DFT results

α-quartz silica, carbon–copper complex (C<sub>Si</sub>–Cu<sub>i</sub>), charge 0, spin 1/2, about C2 symmetry, nucleus: O with 1 C at 1.28 Å and 1 Si at 1.67 Å, 2.82 Å from the atom with the most spin, mean of 2 alike by DD-PBE0 on HSE06 geometries (remark: the sign means little, as η is near 1) -> quadrupole coupling eQVzz/h of ¹⁷O -7.66 MHz
baddeleyite-type hafnium oxide, carbon-for-oxygen substitution, charge +1, spin 1/2, on the O site with 3 Hf at a mean 2.08 Å, about C1 symmetry, nucleus: O with 3 Hf at 2.05 to 2.13 Å, 2.72 Å from the atom with the most spin by DD-PBE0 on HSE06 geometries (remark: the sign means little, as η is near 1) -> quadrupole coupling eQVzz/h of ¹⁷O -0.73 MHz